{"formula": "HfPbK2Te4", "sg": "P2/m, No. 10", "case": "at 0.5 GPa", "xc": "r2SCAN+rVV10", "volume [Å³/atom]": 34.0}
{"formula": "InGa4As2N2Sb", "sg": "Cm", "xc": "r2SCAN", "volume [Å³/atom]": 19.5}
{"formula": "Zn4BeS3Te2", "sg": "R3m, No. 160", "xc": "SevenNet-l3i5 (machine-learned potential)", "volume [Å³/atom]": 22.7}
{"formula": "B1 beryllium telluride", "xc": "PBEsol", "volume [Å³/atom]": 18.6}